First-principles data

We ran WC on InCu5Te [P4/mmm] (on the lattice of Ni5InTe) and found that its density of states within about 0.2 eV of the Fermi energy is 0.277 states/eV per atom.
When AuAgS2 [C2/m] (+2% uniaxial strain along [100]) is calculated with DFT (LDA), the density of states within about 0.2 eV of the Fermi energy is 0.165 states/eV per atom, the mean magnitude of the group velocity on the Fermi surface is 4.694 10⁵ m/s, the E_strain is 0.578 meV atom⁻¹ and the uniaxial stress σ (positive in tension) is 0.556 GPa.
When PbSn [Pmna] is calculated with TM, the density of states within about 0.2 eV of the Fermi energy is 0.196 states/eV per atom.
We ran PBEsol+SOC on Cu2PdFe [P4mm] and found that its density of states within about 0.2 eV of the Fermi energy is 0.637 states/eV per atom, its maximum site-projected spin moment is 2.779 μ_B and its highest atom-resolved orbital moment mL in absolute value is 0.077 μ_B.
We ran DFT-r2SCAN on InSc8 [I4/mmm] and found that its density of states within about 0.2 eV of the Fermi energy is 1.610 states/eV per atom.
When Zr3TaC4 [Pm-3m] (on the lattice of TaTi3C4) is calculated with HSE03, the density of states within about 0.2 eV of the Fermi energy is 0.175 states/eV per atom.
When Ru3Ga [Fm-3m] is calculated with DFT-r2SCAN, the density of states within about 0.2 eV of the Fermi energy is 0.902 states/eV per atom, the mean magnitude of the group velocity on the Fermi surface is 2.596 10⁵ m/s, the spin polarisation in the vicinity of the Fermi level is 39.27 % and the maximum site-projected spin moment is 1.710 μ_B.
We ran SOGGA on Cr3Si [Pm-3n] (-3.6% biaxial strain in the (001) plane) and found that its density of states within about 0.2 eV of the Fermi energy is 0.613 states/eV per atom, its E_strain is 60.37 meV atom⁻¹ and its average in-plane stress (tensile positive) is -25.75 GPa.